Computed values

amorphous InGaZnO4, Zn atom (bonded to 5 O; to 4 O without the defect; 2.71 Å from the defect) at interstitial H (charge +1; as a hydroxyl; nearest metals Zn at 2.2 Å, Zn at 2.4 Å, Zn at 2.7 Å, In at 2.7 Å and In at 2.9 Å)
functional: DFT (r2SCAN)
remark: such values missed their lab check; a learned potential made the glass
QCC C_Q for Zn-67: -13.1 MHz
quadrupolar asymmetry parameter ηQ: 0.74